Calculated properties

formula & case & functional & remark & result \\
\hline
clean α-Al$_2$O$_3$(0001) slab & N atom (in C6H18N3Zr; bonded to 2 C and Zr) of reacted ZrCp(NMe2)3 (split into C6H18N3Zr (on Al and O) and C5H5 (on Al)), adsorbed at a surface density of 0.73 × 10¹⁴ per cm² & r2SCAN+rVV10 & other products may be lower & length of the N–C bond 1.45 Å; length of the N–Zr bond 2.01 Å; vertical offset Δz from the highest non-H atom of the pre-adsorption surface 2.7 Å \\
(101) face of alpha-cristobalite SiO$_2$ carrying 4.9 hydroxyls per square nanometre as single silanols & N atom (in a molecule with no bond to the surface; bonded to 2 C and Si; accepting an H bond from O) of intact adsorbed trimethyl(pyrrolidino)silane, adsorbed at a surface density of 0.61 × 10¹⁴ per cm² & r2SCAN+rVV10 & - & length of the N–C bond 1.49 Å; length of the N–Si bond 1.77 Å; accepted H-bond length (H···acceptor, O donor) 1.52 Å; vertical offset Δz from the highest non-H atom of the pre-adsorption surface 2.0 Å \\
amorphous HfO$_2$ surface with OH at an areal density of 6.7 nm⁻² & N atom (bonded to 2 C and Si) of intact adsorbed SiMe2(NMe2)2, adsorbed at a surface density of 0.84 × 10¹⁴ per cm² & r2SCAN+rVV10 & one small patch, and a learned potential made the glass & length of the N–C bond 1.45 Å; length of the N–Si bond 1.71 Å; vertical offset Δz from the highest non-H atom of the pre-adsorption surface 1.2 Å \\